Calculated properties

SrGe(PO4)2 (C2/m) / DFT (r2SCAN) / bulk modulus B_0: 87 GPa
Bi5La3Mg (#193) / r²SCAN+rVV10 / bulk modulus B_0: 56 GPa